{"compound": "InGaZnO4 (amorphous)", "system": "O atom (bonded to 1 In and 2 Ga; 2.42 Å from the defect) at an O vacancy (charge 0; the missing O was bonded to 3 In and 1 Ga; nearest metals In at 1.5 Å, In at 2.1 Å, Ga at 2.5 Å, In at 2.8 Å and Ga at 3.5 Å)", "method": "r2SCAN", "remark": "such values missed their lab check; a learned potential made the glass", "¹⁷O QCC (C_Q) [MHz]": -3.71, "η (EFG)": 0.79}